Fm-3m TaC(100) on P63/mmc BN(0001) / r2SCAN+rVV10 / shortest film–substrate distance: 3.23 Å / dipole potential step across the interface: 0.696 eV
cubic CsH(100)/6H SiC(101̄0) stack / r2SCAN+rVV10 / shortest film–substrate distance: 1.54 Å / dipole potential step across the interface: -2.55 eV
cubic Nb(110)/monoclinic YTaO₄(010) stack / r2SCAN+rVV10 (remark: this method failed a lab check: work of separation) / work of interfacial separation: 1.66 J m⁻²
MoSSe/MoSi₂N₄ van der Waals heterostructure / r2SCAN+rVV10 with HSE06 band edges / conduction band discontinuity ΔEc (positive if higher in MoSSe): -0.0312 eV